First-principles data

Q: What does RPBE on r2SCAN+rVV10 geometries give for one Rh atom on free-standing pristine monolayer h-BN (remark: the same calculation in r2SCAN+rVV10 missed its lab check)?
A: The binding energy (at its deepest site, against the free atom, positive if bound) is 0.59 eV and the energy relative to the free atom (at the transition state for passing through) is 4.60 eV.

Q: What does RPBE on rev-vdW-DF2 geometries give for one Cr atom on free-standing monolayer 1H-NbS2 with one S vacancy in the upper face (remark: the same calculation in r2SCAN+rVV10 missed its lab check)?
A: The binding energy (at its deepest site, against the free atom, positive if bound) is 2.91 eV, the energy relative to the free atom (at the transition state for passing through) is -0.96 eV, the energy relative to an adatom on the pristine sheet (at its deepest site) is 0.37 eV and the energy relative to an adatom on the pristine sheet (at the transition state for passing through) is 2.31 eV.

Task: estimate the r2SCAN+rVV10 result for one Cd atom on free-standing pristine monolayer 1H-MoTe2 (remark: this method missed its lab check).
Answer: binding energy (at its deepest site, against the free atom, positive if bound) 0.25 eV, energy relative to the free atom (at the transition state for passing through) 2.85 eV, energy relative to bulk Cd (at its deepest site) 1.08 eV and energy relative to bulk Cd (at the transition state for passing through) 4.18 eV

Q: What does HSE06+rVV10 on r2SCAN+rVV10 geometries give for Pd single atom + V_S(top) in free-standing 1T-TiS₂ monolayer (remark: the same calculation in r2SCAN+rVV10 missed its lab check)?
A: The binding energy (at its deepest site, against the free atom, positive if bound) is 2.95 eV, the energy relative to the free atom (at the transition state for passing through) is -2.03 eV, the energy relative to an adatom on the pristine sheet (at its deepest site) is 0.18 eV and the energy relative to an adatom on the pristine sheet (at the transition state for passing through) is 1.10 eV.

Q: What does RPBE on r2SCAN+rVV10 geometries give for Li single atom + V_Se(top) in free-standing 1T-PtSe₂ monolayer (remark: the same calculation in r2SCAN+rVV10 missed its lab check)?
A: The binding energy (at its deepest site, against the free atom, positive if bound) is 2.37 eV, the energy relative to the free atom (at the transition state for passing through) is -1.19 eV, the energy relative to an adatom on the pristine sheet (at its deepest site) is -0.66 eV and the energy relative to an adatom on the pristine sheet (at the transition state for passing through) is 0.52 eV.

Q: What does r2SCAN+rVV10 give for Li single atom + V_S(top) in free-standing 1T-SnS₂ monolayer (remark: this method missed its lab check)?
A: The binding energy (at its deepest site, against the free atom, positive if bound) is 3.25 eV, the energy relative to the free atom (at the transition state for passing through) is -1.15 eV, the energy relative to bulk Li (at its deepest site) is -1.63 eV, the energy relative to bulk Li (at the transition state for passing through) is 0.47 eV, the energy relative to an adatom on the pristine sheet (at its deepest site) is -0.49 eV and the energy relative to an adatom on the pristine sheet (at the transition state for passing through) is 1.61 eV.

Task: estimate the r2SCAN+rVV10 result for one Zn atom on a perfect, vacancy-free 1H-WS₂ ML sheet (freestanding) (remark: this method missed its lab check).
Answer: binding energy (at its deepest site, against the free atom, positive if bound) 0.17 eV, energy relative to the free atom (at the transition state for passing through) 6.05 eV, energy relative to bulk Zn (at its deepest site) 1.52 eV and energy relative to bulk Zn (at the transition state for passing through) 7.74 eV

Q: What does HSE06+rVV10 on r2SCAN+rVV10 geometries give for a single W adatom on freestanding graphene with one C vacancy, lattice expanded 6% in both in-plane directions (remark: the same calculation in r2SCAN+rVV10 missed its lab check)?
A: The binding energy (at its deepest site, against the free atom, positive if bound) is 9.90 eV, the energy relative to the free atom (at the transition state for passing through) is -8.46 eV, the energy relative to an adatom on the pristine sheet (at its deepest site) is -8.62 eV and the energy relative to an adatom on the pristine sheet (at the transition state for passing through) is -7.18 eV.

Task: estimate the HSE06+rVV10 on r2SCAN+rVV10 geometries result for a single Sb atom on free-standing graphene with a six-atom hole (one ring) (remark: the same calculation in r2SCAN+rVV10 missed its lab check).
Answer: binding energy (at its deepest site, against the free atom, positive if bound) 5.96 eV and energy relative to an adatom on the pristine sheet (at its deepest site) -5.77 eV

Q: What does PBEsol on rescaled r2SCAN geometries give for the substitutional-interstitial W-N pair (W on the Al site) in Al [Fm3̄m] (supercell, N_sites = 108) (remark: not checked against measurements; takes r2SCAN's k-mesh correction, which is too large for this functional; the interaction reaches far, so further shells and periodic images may matter; may not be converged with the k-mesh)?
A: The binding energy (of the most stable configuration found, positive if they attract) is 0.152 eV.

Task: estimate the r2SCAN result for the substitutional-interstitial Mo-B pair (Mo on the Cu site) in Cu [Fm3̄m] (supercell, N_sites = 108) (remark: not checked against measurements; the lone B has another site of nearly the same energy).
Answer: binding energy (of the most stable configuration found, positive if they attract) 0.647 eV

Task: estimate the r2SCAN+rVV10 result for lone Sn atom on a substrate-free pristine 1T-TiS₂ single layer (remark: this method missed its lab check).
Answer: binding energy (at its deepest site, against the free atom, positive if bound) 3.45 eV, energy relative to the free atom (at the transition state for passing through) 1.02 eV, energy relative to bulk Sn (at its deepest site) -0.06 eV and energy relative to bulk Sn (at the transition state for passing through) 4.41 eV

Task: estimate the r2SCAN+rVV10 result for single Pd atom on suspended h-BN monolayer with a tetravacancy centred on one N whose 6 edge atoms are each terminated by one H (remark: this method missed its lab check).
Answer: binding energy (at its deepest site, against the free atom, positive if bound) 1.37 eV, energy relative to the free atom (at the transition state for passing through) -0.87 eV, energy relative to bulk Pd (at its deepest site) 3.07 eV, energy relative to bulk Pd (at the transition state for passing through) 3.57 eV, energy relative to an adatom on the pristine sheet (at its deepest site) -0.07 eV and energy relative to an adatom on the pristine sheet (at the transition state for passing through) 0.43 eV

Task: estimate the r2SCAN+rVV10 result for Ru adatom on free-standing 1L 1H-WS₂ with a V_W + 3V_S defect complex of adjacent sites, cut from the upper face (remark: this method missed its lab check).
Answer: binding energy (at its deepest site, against the free atom, positive if bound) 7.46 eV, energy relative to bulk Ru (at its deepest site) -0.78 eV and energy relative to an adatom on the pristine sheet (at its deepest site) -4.93 eV

Q: What does r2SCAN+rVV10 give for Ru adatom on a free-standing h-BN monolayer with a 21.8° 5-7 grain boundary with N-N bonds (remark: this method missed its lab check)?
A: The binding energy (at its deepest site, against the free atom, positive if bound) is 1.89 eV, the energy relative to bulk Ru (at its deepest site) is 4.78 eV and the energy relative to an adatom on the pristine sheet (at its deepest site) is -1.00 eV.

Q: What does RPBE on r2SCAN+rVV10 geometries give for one Mo atom on free-standing monolayer h-BN with a four-atom hole (one B and its three neighbours) (remark: the same calculation in r2SCAN+rVV10 missed its lab check)?
A: The binding energy (at its deepest site, against the free atom, positive if bound) is 2.03 eV and the energy relative to an adatom on the pristine sheet (at its deepest site) is -2.16 eV.

Task: estimate the RPBE on r2SCAN+rVV10 geometries result for single Nb adatom on a free-standing pristine GaS monolayer (remark: the same calculation in r2SCAN+rVV10 missed its lab check; a lower state that displaces an atom of the sheet isn't counted).
Answer: binding energy (at its deepest site, against the free atom, positive if bound) 3.04 eV

Task: estimate the rev-vdW-DF2 on r2SCAN+rVV10 geometries result for isolated aluminum atom on a free-standing hexagonal BN monolayer with a quadruple vacancy, formed by removing one B atom and the three atoms bonded to it (remark: the same calculation in r2SCAN+rVV10 missed its lab check).
Answer: binding energy (at its deepest site, against the free atom, positive if bound) 1.29 eV, energy relative to the free atom (at the transition state for passing through) 0.73 eV, energy relative to an adatom on the pristine sheet (at its deepest site) -0.97 eV and energy relative to an adatom on the pristine sheet (at the transition state for passing through) 1.05 eV

Task: estimate the rev-vdW-DF2 on r2SCAN+rVV10 geometries result for a single Ru atom on free-standing graphene with a divacancy co-doped by N and O alternating over its 4 rim sites (remark: the same calculation in r2SCAN+rVV10 missed its lab check).
Answer: binding energy (at its deepest site, against the free atom, positive if bound) 4.12 eV and energy relative to an adatom on the pristine sheet (at its deepest site) -2.29 eV

Task: estimate the HSE06+rVV10 on r2SCAN+rVV10 geometries result for In single atom + V_S(top) in free-standing 1T-SnS₂ monolayer (remark: the same calculation in r2SCAN+rVV10 missed its lab check).
Answer: binding energy (at its deepest site, against the free atom, positive if bound) 2.61 eV, energy relative to the free atom (at the transition state for passing through) -0.62 eV, energy relative to an adatom on the pristine sheet (at its deepest site) -0.39 eV and energy relative to an adatom on the pristine sheet (at the transition state for passing through) 1.61 eV

Task: estimate the HSE06+rVV10 on r2SCAN+rVV10 geometries result for isolated lead atom on a free-standing hexagonal BN monolayer with a divacancy (remark: the same calculation in r2SCAN+rVV10 missed its lab check).
Answer: binding energy (at its deepest site, against the free atom, positive if bound) 6.33 eV, energy relative to the free atom (at the transition state for passing through) -4.05 eV, energy relative to an adatom on the pristine sheet (at its deepest site) -5.82 eV and energy relative to an adatom on the pristine sheet (at the transition state for passing through) -3.55 eV

Task: estimate the HSE06+rVV10 on r2SCAN+rVV10 geometries result for one Li atom on free-standing pristine monolayer h-BN (remark: the same calculation in r2SCAN+rVV10 missed its lab check).
Answer: binding energy (at its deepest site, against the free atom, positive if bound) 0.14 eV and energy relative to the free atom (at the transition state for passing through) 6.72 eV

Q: What does rev-vdW-DF2 on r2SCAN+rVV10 geometries give for one Ni atom on a free-standing trigonal-prismatic (1H) MoTe₂ monolayer missing one Te atom from its upper face (remark: the same calculation in r2SCAN+rVV10 missed its lab check)?
A: The binding energy (at its deepest site, against the free atom, positive if bound) is 4.65 eV and the energy relative to the free atom (at the transition state for passing through) is -3.77 eV.

Q: What does rev-vdW-DF2 give for one Zn atom on free-standing monolayer 1H-NbS2 with two S vacancies, one in each face and as close as they can be (remark: the same calculation in r2SCAN+rVV10 missed its lab check)?
A: The binding energy (at its deepest site, against the free atom, positive if bound) is 1.53 eV, the energy relative to the free atom (at the transition state for passing through) is 0.23 eV, the energy relative to bulk Zn (at its deepest site) is -0.43 eV, the energy relative to bulk Zn (at the transition state for passing through) is 1.33 eV, the energy relative to an adatom on the pristine sheet (at its deepest site) is -0.37 eV and the energy relative to an adatom on the pristine sheet (at the transition state for passing through) is 1.39 eV.